Computed values

Mo5Si3 (I4/mcm) (W5Si3-type structure, in shear on (010) along [001], other stresses relaxed) was studied in DFT (r2SCAN), where its τ_true(γ = 1.4%) equals 1.61 GPa, its τ_true(γ = 3.5%) equals 3.99 GPa, its τ_true(γ = 7%) equals 7.78 GPa, its τ_true(γ = 10.5%) equals 11.2 GPa, its τ_true(γ = 14%) equals 14.0 GPa and its τ_true(γ = 17.5%) equals 16.0 GPa.